Compound, Space group, Case, Theory, Remark, Result, lab value
O1 S1 Zn2, I-42d, "S_Zn defect, in the growth that favours it most", r²SCAN with HSE06 band edges, further charges may be stable, defect formation energy of the +2 charge state for E_F at the valence band edge 1.15 eV; defect formation energy of the +1 charge state for E_F at the valence band edge 2.21 eV; defect formation energy of the 0 charge state for E_F at the valence band edge 3.23 eV, -
Ba1 O16 Ta6, Amm2, v_Ba defect, r²SCAN with HSE06 band edges, "By its imaginary polar vibration the perfect crystal would distort at 0 K, and these numbers are for the undistorted form", zero-phonon line (ZPL) for electron capture at q = -1 3.33 eV; relaxation energy for electron capture in charge state -1 1.22 eV; average phonon energy for electron capture in charge state -1 58 meV; lower limit of the Huang-Rhys parameter for electron capture at q = -1 21.2; classical activation energy for non-radiative electron capture by a centre of charge -1 0.91 eV; emission maximum assuming radiative electron capture by a center of charge -1 2.11 eV, -
Cu1 K1 S3 Zr1, Cmcm, "F_S defect, site 8f at 0 0.38 0.55, in the growth that favours it most", r²SCAN with HSE06 band edges, further charges may be stable, formation energy ΔE_f with the Fermi level at the center of the bandgap 0.79 eV, -
Ba1 Bi4 Mg5, P-3m1, "Mg_Ba defect, in the growth that favours it most", r²SCAN+rVV10 with HSE06 band edges, -, defect formation energy of the 0 charge state for E_F at the valence band edge 0.26 eV, -
CoMn(PO4)2, P21/m, "(10-1) surface, ending in 2 O over O, from the bulk band edges", DFT-HSE06, -, ionization potential (IP) 8.83 eV, -
C14H18Cu2N2O14 (1-10), P-1, "terminated by O (out of CO), with H (out of 3 H), half a plane of H, half a plane of O, half a plane of C, half a plane of O, half a plane of H, 2 H (out of 3 H), CO, C (out of CO) and C2H2 beneath, from the bulk band edges", r²SCAN+rVV10, -, CBM depth below vacuum 5.24 eV, -
Ba3 Ca1 O6 Pd1 (11-20), R-3c, "terminated by 2 Ba, with 2 O beneath", DFT-r2SCAN, -, Δz of surface Ba (positive away from the slab center) -0.16 Å, -
Br2 F1 Y1, P63/mmc, -, DFT-HSE06, -, calculated monolayer band gap 5.18 eV, -
Cu2 Lu1 Si2, I4/mmm, -, DFT-r2SCAN, -, formation energy from the elements -0.57 eV per atom, -
WMoO6, Amm2, self-trapped electron, DFT-r2SCAN, no self-trapped carrier was found, E_ST 0.00 eV, -
B9 Ba3 O18 Sc1, P63/m, -, DFT-r2SCAN, -, E_hull 1 meV atom⁻¹; cohesive energy E_c 6.70 eV per atom; calculated density 3.83 g/cm3, -
SrCaSn, Pnma, Sn vacancy, r²SCAN with HSE06 band edges, further charges may be stable, double donor level (+/2+) above E_v 0.39 eV; double donor level (+/2+) below E_c 0.28 eV, -
O8 Sc1 Se2 V1, P21/c, "vanadium-on-scandium antisite, in the growth that favours it most", r²SCAN with HSE06 band edges, -, defect formation energy of the +2 charge state for E_F at the valence band edge -1.72 eV; defect formation energy of the +1 charge state for E_F at the valence band edge -0.78 eV; defect formation energy of the 0 charge state for E_F at the valence band edge 1.05 eV; defect formation energy of the -1 charge state for E_F at the valence band edge 4.13 eV, -
gallium arsenide (GaAs), -, Pt_Ga defect, r²SCAN with HSE06 band edges, further charges may be stable, emission linewidth at 300 K for hole capture by the -1 charge state 0.21 eV, -
zircon-type YAsO4, I41/amd, N on O's site, r²SCAN with HSE06 band edges, -, zero-phonon line (ZPL) for electron capture at q = 0 3.14 eV; relaxation energy for electron capture in charge state 0 1.06 eV; average phonon energy for electron capture in charge state 0 62 meV; lower limit of the Huang-Rhys parameter for electron capture at q = 0 17.0; classical activation energy for non-radiative electron capture by a centre of charge 0 1.02 eV; emission maximum assuming radiative electron capture by a center of charge 0 2.08 eV, -
Co5 Pt7 (31-3), Cm, "Co5 Pt7-terminated, with Co5 Pt7 beneath", DFT-r2SCAN, -, mean specific surface energy 1.77 J m-2; directionally averaged mean tensile surface stress f 2.8 N/m, -
C10H10Cl4MnN2 (22-1), C2/c, "terminated by H (out of HCl), with half a plane of H, Cl (out of HCl) and CH beneath, from the bulk band edges", DFT-HSE06, -, ionization potential (IP) 5.98 eV, -
Ge2 Ir1 Y1 (001), Immm, "terminated by half a plane of Y, with 2 Ge beneath", DFT-r2SCAN, -, workfunction 2.74 eV, -
Mn1 S8 Ta4, P63/mmc, -, DFT-r2SCAN, -, calculated E_g^SOC 0.00 eV, "band gap 0 eV (metallic, no gap)"
Ca2MnHfO6, P21/c, "(010) surface, ending in O over O and Ca", r²SCAN+U, -, Δz of surface O (positive away from the slab center) -0.25 Å, -
TaVGaC, P63/mmc, random alloy, DFT-r2SCAN, -, mean separation between nearest-neighbor tantalum and carbon atoms 2.15 Å; mean separation between nearest-neighbor vanadium and carbon atoms 2.05 Å, -
Hf1 Zn6 Zr1 (0001), P-6m2, "HfZn3-terminated, with ZrZn3 beneath and, on the other side, ZrZn3-terminated, with HfZn3 beneath", DFT-r2SCAN, -, mean specific surface energy 1.56 J m-2; directionally averaged mean tensile surface stress f 1.4 N/m, -
Cd1 Cu2 Ge1 S3 Te1, Cm, "F_S defect, site 2a at 0.88 0 0.73", r²SCAN with HSE06 band edges, -, transition level (−/+) above E_v 0.64 eV; transition level (−/+) below E_c 0.57 eV, -
O8 Sr2 Ti3, C2/m, -, DFT-r2SCAN, -, volume 13.3 Å³ per atom, -